At the r²SCAN+rVV10 level, Zr2Nb3Fe (No. 166) shows a density of states within about 0.4 eV of the Fermi energy of 0.848 states/eV per atom.